Computed values

- CuAl2O4 spinel: DFT (PBEsol) calculated band gap 0.0 eV
- vysotskite (PdS) (space group P42/m), on the r2SCAN structure: RPA cohesive energy per atom 3.57 eV per atom [lab value: cohesive energy = 3.8 eV per atom]